Calculated properties

DFT (PBEsol) run on Mg solute at the Σ9 (111)/(-1-15)[1-10] asymmetric tilt GB in fcc Cu, areal solute density 1/1.00 nm⁻² (remark: the same calculation in r2SCAN missed its lab check) finished: E_seg at the most favorable segregation site, relative to a substitutional site in bulk Cu (negative if bound) = -0.49 eV
DFT (PBEsol) run on NbOI2-type monolayer of NbOBr2 in its polar form, doped by two symmetric gates, carriers at 300 K, atoms held fixed (remark: not checked against measurements; rough if the carriers fill a light pocket) finished: height of the Fermi level above the top of the valence band at 10×10¹³ holes per square centimeter = -2 meV, height of the Fermi level above the top of the valence band at 3×10¹³ holes per square centimeter = 37 meV, height of the Fermi level above the top of the valence band at 1×10¹³ holes per square centimeter = 68 meV, Fermi level (CBM set to zero) when doped with 1×10¹³ electrons per square centimetre = 18 meV, Fermi level (CBM set to zero) when doped with 3×10¹³ electrons per square centimetre = 76 meV
harmonic transition-state theory on r²SCAN+rVV10//rev-vdW-DF2 run on CH3C(O)CHCCHC* + O* → CH2C(O)CHCCHC* + OH* step on the (111) surface of Ir (remark: the same calculation in rev-vdW-DF2 missed its lab check on barriers; the barrier may be too low, as DFT didn't follow the whole path) finished: log10 k_fwd (s⁻¹ per site, unit coverages) at 200 °C = 1.9, log10 k_fwd (s⁻¹ per site, unit coverages) at 300 °C = 3.7, log10 k_fwd (s⁻¹ per site, unit coverages) at 400 °C = 4.9, base-10 logarithm of the per-site reverse rate constant in s⁻¹ at 300 °C and unit coverages = 4.3
HSE06 ΔSCF on r²SCAN geometries run on ZnO (zinc oxide), Ga incorporated on the Zn sublattice next to N incorporated on the O sublattice (Ga_Zn–N_O), charge 0, atom: O with 1 Ga at 1.90 Å and 3 Zn at 2.00 to 2.03 Å, 1.9 Å from the defect (remark: such values missed their lab check) finished: change in oxygen 1s binding energy from its perfect-crystal value = 0.48 eV
DFT (r2SCAN) run on RuSi (ruthenium silicide) (Pm-3m), substrate-free layer, 1.09 nm thick, parallel to the (111) plane, 13 atomic planes thick, silicon outermost on each side (remark: not checked against measurements) finished: energy ΔE above the bulk crystal at T = 0 K with diamond-phase Si as the reservoir for atoms in excess of stoichiometry = 0.218 eV per atom, excess energy per unit nominal surface area at 0 K with diamond-structure silicon as the reference for surplus atoms = 1.54 J/m^2
rev-vdW-DF2 run on a-SiO2 (4.1 OH/nm²), band of the O-H stretch of hydrogen-bonded OH bonded to Si (one mode per cell) at the reacting site before the step O-H* + O-MoCl4* → (O)2MoCl3* + HCl (earlier: MoCl5 binds at O-H and loses Cl as HCl), slab model with a cell area of 1.5 nm² (remark: such values missed their lab check in r2SCAN+rVV10; one small patch, and a learned potential made the glass) finished: harmonic vibrational frequency = 3538 cm^-1
DFT (r2SCAN) run on a-InGaZnO4, Ga atom (bonded to 4 O; 3.45 Å from the defect) at an O vacancy (charge 0; the missing O was bonded to 1 In and 3 Zn; nearest metals In at 1.6 Å, Zn at 1.8 Å, Zn at 2.2 Å, Zn at 2.6 Å and In at 3.2 Å) (remark: such values missed their lab check; a learned potential made the glass) finished: quadrupole interaction constant C_Q of the ⁷¹Ga nucleus = 17.8 MHz, asymmetry parameter η of the electric field gradient tensor = 0.46
ωB97M(2)//PBE0-D3(BJ) run on the gas-phase reaction AlMe2(OMe) → AlMe2 + OMe (remark: not checked against measurements) finished: reaction enthalpy for bond cleavage at 298 K = 489.5 kJ/mol
ωB97X-D3(BJ) run on product complex of the gas-phase protolysis Ir(acac)(CO)2 + HCl → IrCl(CO)2 + Hacac, singlet; Hacac: acetylacetone (enol), acac: acetylacetonate finished: entropy change from the isolated reactants at 298 K and 1 bar = -125.5 J/(mol K), Hirshfeld charge of the first reactant fragment = 0.16 e
DFT (r2SCAN) run on Rh (Fm-3m), tensile loading in the [111] direction, uniaxial stress state (remark: run without spin, though a magnetic state lies lower at the highest stress; past the first instability in r2SCAN) finished: effective elastic modulus of the slowest sound wave at tensile strain ε = 10% = 48.4 GPa, effective elastic modulus of the slowest sound wave at tensile strain ε = 17.5% = 2.6 GPa
DFT (PBEsol) run on pseudomorphic Mo on bare θ-TaN(0001), ending in Ta (remark: the same calculation in r2SCAN+rVV10 missed its lab check on wetting) finished: layer 1 addition energy per atom, relative to the equilibrium bulk metal (negative: wets) = 0.25 eV, energy change per atom on transferring metal from its unstrained bulk to monolayer 2 = 0.13 eV, energy change per atom on transferring metal from its unstrained bulk to monolayer 3 = 0.34 eV, excess surface energy of the monolayer-covered substrate over the bare substrate, bulk-metal reference = 0.53 J/m^2, adsorption energy per atom of the first monolayer, free-atom reference (positive = exothermic) = 6.87 eV
rev-vdW-DF2 with spin-orbit coupling run on bilayer PtSe2 stacked AbC AcB with one layer rotated in plane by 180°, biaxial strain ε = +4%, site order: bottom to top, uppercase = anion (remark: not checked against measurements) finished: average electrostatic potential at the top-layer atoms relative to the bottom-layer atoms = 68.4 mV